DFT results

formula; case; method; remark; ETS − E_gas for permeation (TS: highest point of the easiest path through the glass, gas: free-gas reference state) [eV]; diffusion energy barrier ΔE_diff (top of the easiest pathway through the glass, with the lowest-energy site as zero) [eV]
HfAl₂O₅ (amorphous); one H2 molecule, at one cell's bottleneck, in a ring of 3 Al, 2 Hf and 5 O atoms, centred 1.59 Å from the nearest atom of the undisturbed glass, closest contact H to O 1.93 Å; rev-vdW-DF2 on r2SCAN+rVV10 geometries; "not checked against measurements; a learned potential made the glass; bonds of the glass change; for the intact gas, which may also react with the glass"; 2.03; 1.62